Task: estimate the r2SCAN + spin-orbit coupling result for PbAl2O4 in Ama2.
Answer: hole-band spin splitting 0.00 meV, spin splitting of the conduction band 9 meV and conduction-band spin-splitting coefficient α 0.20 eV Å